r²SCAN run on tetragonal RhV8 in #139 finished: calculated band gap = 0.00 eV
HSE06 run on monoclinic PSe2 in #4 finished: calculated band gap = 1.67 eV
r²SCAN run on monoclinic PbNi2Gd3 in #11 finished: calculated band gap = 0.00 eV
HSE06 run on orthorhombic Mn9Te2Cl16 in #58 finished: calculated band gap = 1.81 eV